DFT results

Compound; Functional; Remark; Activation enthalpy ΔH‡ at 298 K, one step [kJ/mol]
gas-phase reaction cyclo[C(CH2CH3)(SiH3)CHCHCHCH] → cyclo[CH(CH2CH3)CHCHCHCH] + SiH2; ωB97M-V//PBE0-D3(BJ); this method missed its lab check on main-group barriers; 290.6